DFT results

At the r2SCAN+rVV10 level, CsAlSe2 (C2/c) shows a density of 3.97 g/cm^3, an energy above the convex hull of competing phases of -99 meV per atom and a crystal binding energy relative to isolated atoms of 3.87 eV per atom.